First-principles data

* aluminum vanadate (F$\bar{4}$3m, cubic), under biaxial strain of -1% in the (001) plane: CHGNet 0.3.0 (machine-learned potential) total energy per atom referenced to zero strain 0.594 meV per atom, half-trace of the in-plane stress tensor (compression negative) -0.457 GPa
* ZrZnSn$_{2}$ (P4/mmm, tetragonal): OFR2 V/N 20.7 A^3/atom
* TaNbInC (P$\bar{3}$m1, trigonal): MACE-MPA-0 (machine-learned potential) C44 73.40 GPa, Voigt-Reuss-Hill Poisson ratio ν$_{VRH}$ 0.288, longitudinal acoustic velocity (polycrystalline average) 5.196 km/s, polycrystalline transverse sound velocity 2.837 km/s, Debye temperature from elastic constants 372.8 K
* Pt$_{2}$IrSi$_{3}$ (P4/mmm, tetragonal): hybrid DFT (HSE06) density of states within about 0.2 eV of the Fermi energy 0.336 states/eV per atom